First-principles data

DFT-r2SCAN gives keatite (silica) (P43212) (-0.75% uniaxial strain along [001]) an electron effective mass m* of 0.53 m0. As measured, SiO2 (amorphous) has an electron mass of 0.5 m_e (film, tunnelling effective mass, thermally grown thin oxide, Fowler-Nordheim tunnelling).